Q: What does DFT (LDA) give for MoMn₃O₈ (P2/m)?
A: The net spin moment is 0.3 Bohr magnetons per atom.

Task: estimate the LAK result for Fe₅Co₃ (Cmmm).
Answer: net spin moment 2.4 Bohr magnetons per atom

Task: estimate the PBE+U result for VP2O7 (P21) (+2.4% biaxial strain in the (100) plane).
Answer: net spin moment 0.1 Bohr magnetons per atom

Q: What does DFT-PBE give for La2NiS4 (I4/mmm) (-3% uniaxial strain along [001])?
A: The net spin moment is 0.2 Bohr magnetons per atom.

Task: estimate the DFT (r2SCAN) result for MgCoCr4O8 (F-43m).
Answer: net spin moment 0.6 Bohr magnetons per atom

Q: What does DFT (LDA) give for CoPt (Pm3̄m)?
A: The net spin moment is 1.1 Bohr magnetons per atom.
In the lab, CoPt (tetragonal, P4/mmm) shows a saturation moment per atom of 1.18 μB.

Task: estimate the DFT-PBE result for VWO₅ (Pmm2) (under biaxial strain of +3% in the (001) plane).
Answer: net spin moment 0.1 Bohr magnetons per atom

Task: estimate the DFT-PBE result for FePt₂ (I4/mmm) (same cell size and shape as FeNi₂).
Answer: net spin moment 0.8 Bohr magnetons per atom

Task: estimate the DFT-PBE result for Mn₄Co₈Ga₃Si (R3̄m).
Answer: net spin moment 1.1 Bohr magnetons per atom

Task: estimate the PBE+D3(BJ) result for Fe₄STe₃ (I4mm) (at 12 gigapascals).
Answer: net spin moment 0.9 Bohr magnetons per atom

Q: What does DFT (r2SCAN) give for Mn4InAlB4 (Cmmm) (spins ferromagnetic)?
A: The net spin moment is 0.6 Bohr magnetons per atom.

Task: estimate the revPBE result for Cr2AlNbSe6 (R3) (-0.75% biaxial strain in the (0001) plane).
Answer: net spin moment 0.4 Bohr magnetons per atom